First-principles data

## polar orthorhombic (Pca21) Hf0.5Zr0.5O2 with Zn on 3.12% of the cation sites and compensating vacancies on 1.56% of the O sites, (001) film at +2% biaxial strain, one quasi-random Zr16Hf15ZnO63 cell, uniform polarization reversal with the polar and spacer layers swapping roles
r²SCAN+rVV10 results
remark: not checked against measurements
energy of the reversed state relative to the start, with the dopants left in place: 10.3 meV per formula unit
spontaneous polarization (half the charge switched along c): 42.8 μC/cm²

## vacancy-compensated Gd-doped Pca2₁ HfO2, Gd on 6.25% of cation sites and vacancies on 1.56% of O sites, (001) film at -3% biaxial strain, one quasi-random Hf30Gd2O63 cell, uniform polarization reversal with oxygen crossing the cation planes, through Pbcm
r2SCAN meta-GGA results
remark: not checked against measurements
energy of the reversed state relative to the start, with the dopants left in place: 3.1 meV per formula unit
spontaneous polarization (half the charge switched along c): 66.6 μC/cm²